DFT results

Task: estimate the vdW-DF-C09 result for Ca4La (R-3m).
Answer: density of electronic states g(E) within roughly 0.2 eV on either side of the Fermi level 1.425 states/eV per atom